First-principles data

| crystal | system | theory | remark | result |
|---|---|---|---|---|
| surface reaction SiHCl$_{3}$* → SiHCl$_{2}$* + Cl* on silicon-terminated Mo$_{3}$Si(110) precovered with 3.7 PF$_{3}$/nm² | lateral cell area: 1.35 nm² | rev-vdW-DF2 | this method missed its lab check on clean surfaces' barriers; a lower path, on which other bonds change too, may exist; any barrier to entering the layer is left out | energy of the activated complex relative to the reactant in the gas phase 0.11 eV |
| CH$_{2}$CHCHC* dissociation to CHCHCHC* and H* on NiSi(010) with mixed Ni/Si termination (indexed with b < a < c) | - | harmonic transition-state theory on optB88-vdW//rev-vdW-DF2 | the same calculation in rev-vdW-DF2 missed its lab check on barriers; the surface itself rearranges | log10 of the backward rate constant in site⁻¹ s⁻¹ at 300 °C and unit coverages 5.1 |